Computed values

Crystal & Case & Theory & Remark & Result \\
\hline
a Si dangling bond (backed by three O) with added F near the interface of SiO2 on Si(111) & 4.8 Å into the amorphous SiO2 from interface 2 & HISS & one site in one model; the site was built around H, so may be tight; a lower structure may be missing; not checked against measurements & binding energy (positive if bound) relative to a free F atom (charge 0 before and after) 7.10 eV; binding energy (positive if bound) relative to a free F atom (Fermi level at the VBM of Si) 6.94 eV; binding energy (positive if bound) relative to a free F atom (Fermi level at mid-gap of Si) 7.10 eV; binding energy (positive if bound) relative to a free F atom (Fermi level at the CBM of Si) 7.10 eV \\
SiO₂ on Si₀.₅Ge₀.₅(001) with the in-plane lattice parameter of the Si₀.₅Ge₀.₅ fixed to that of Si & Si dangling bond (backed by two Si and one Ge, a centre of the Pb family) with added F near the interface, 0.9 Å deep in Si₀.₅Ge₀.₅, measured from interface 1 & r²SCAN & one site in one model; the site was built around H, so may be tight; a lower structure may be missing; not checked against measurements & binding energy (positive if bound) relative to a free F atom (charge 0 before and after) 5.75 eV; binding energy (positive if bound) relative to a free F atom (Fermi level at the VBM of Si0.5Ge0.5) 5.75 eV; binding energy (positive if bound) relative to a free F atom (Fermi level at mid-gap of Si0.5Ge0.5) 5.64 eV; binding energy (positive if bound) relative to a free F atom (Fermi level at the CBM of Si0.5Ge0.5) 5.43 eV \\
regular Si-Si bond + F, near the SiO₂/Si₀.₇₅Ge₀.₂₅(001) interface (Si₀.₇₅Ge₀.₂₅ strained to Si) & 1.6 Å deep in Si₀.₇₅Ge₀.₂₅, measured from interface 1 & HSE & one site in one model; its depth differs with its charge; not checked against measurements & binding energy (positive if bound) relative to a free F atom (charge 0 before and after) 3.33 eV; binding energy (positive if bound) relative to a free F atom (Fermi level at the CBM of Si0.75Ge0.25) 3.91 eV \\
interfacial N dangling bond backed by three Al, with F added, in Al₂O₃/Al₀.₂₅Ga₀.₇₅N(0001) & interface 2 (Al₂O₃ on N-polar Al₀.₂₅Ga₀.₇₅N(0001̄)), 1.3 Å into the Al₀.₂₅Ga₀.₇₅N & HSE & one site in one model; the site was built around H, so may be tight; a lower structure may be missing; the passivant doesn't stay bonded at the defect; the defect moves or rebonds away from this site; not checked against measurements & binding energy (positive if bound) relative to a free F atom (charge -1 before and after) 2.35 eV; binding energy (positive if bound) relative to a free F atom (Fermi level at mid-gap of Al0.25Ga0.75N) 2.35 eV; binding energy (positive if bound) relative to a free F atom (Fermi level at the CBM of Al0.25Ga0.75N) 4.09 eV \\
an O vacancy with added F near the interface of amorphous ZrO2 on amorphous SiO2 & 0.3 Å into the amorphous ZrO2 from interface 1 & HISS & one site in one model; a lower structure may be missing; not checked against measurements & binding energy (positive if bound) relative to a free F atom (Fermi level at the VBM of amorphous ZrO2) 2.48 eV; binding energy (positive if bound) relative to a free F atom (Fermi level at mid-gap of amorphous ZrO2) 5.41 eV \\
an N dangling bond (backed by two Al and one Ga) with added F near the interface of SiO2 on the polar faces of Al0.25Ga0.75N & 1.0 Å into the Al0.25Ga0.75N from interface 2, the N face, (000-1), of Al0.25Ga0.75N against SiO2 & HISS & one site in one model; the site was built around H, so may be tight; a lower structure may be missing; not checked against measurements & binding energy (positive if bound) relative to a free F atom (charge 0 before and after) 1.80 eV; binding energy (positive if bound) relative to a free F atom (Fermi level at the VBM of Al0.25Ga0.75N) 1.80 eV \\
interfacial In dangling bond backed by two P and one O, with F added, in Al₂O₃ on In-terminated InP(001) & depth 0.3 Å in InP from interface 2, between its lower cation-terminated (001) face and Al₂O₃ & HSE & one site in one model; the defect moves or rebonds away from this site; the site was built around H, so may be tight; a lower structure may be missing; the passivant also bonds to other atoms; not checked against measurements & binding energy (positive if bound) relative to a free F atom (Fermi level at the VBM of InP) 3.83 eV; binding energy (positive if bound) relative to a free F atom (Fermi level at mid-gap of InP) 4.49 eV; binding energy (positive if bound) relative to a free F atom (Fermi level at the CBM of InP) 5.15 eV \\
nitrogen dangling bond with two Al neighbours and one Ga neighbour plus an added F atom, near the interface of Si₃N₄ grown on the polar faces of Al₀.₂₅Ga₀.₇₅N & interface 2 (Si₃N₄ on N-polar Al₀.₂₅Ga₀.₇₅N(0001̄)), 1.0 Å into the Al₀.₂₅Ga₀.₇₅N & HISS & one site in one model; the site was built around H, so may be tight; a lower structure may be missing; the passivant doesn't stay bonded at the defect; the defect moves or rebonds away from this site; its depth differs with its charge; not checked against measurements & binding energy (positive if bound) relative to a free F atom (charge -1 before and after) 2.88 eV; binding energy (positive if bound) relative to a free F atom (Fermi level at mid-gap of Al0.25Ga0.75N) 2.88 eV; binding energy (positive if bound) relative to a free F atom (Fermi level at the CBM of Al0.25Ga0.75N) 4.97 eV \\
As vacancy with added F near the interface of Al₂O₃ on GaAs(001) terminated by arsenic & top interface Al₂O₃/GaAs(001) with As termination, no. 1, 0.7 Å on the GaAs side & r²SCAN & one site in one model; the defect moves or rebonds away from this site; includes a wider rearrangement of the stack; its depth differs with its charge; not checked against measurements & binding energy (positive if bound) relative to a free F atom (charge +1 before and after) 5.74 eV; binding energy (positive if bound) relative to a free F atom (charge 0 before and after) 6.68 eV; binding energy (positive if bound) relative to a free F atom (Fermi level at the VBM of GaAs) 6.68 eV \\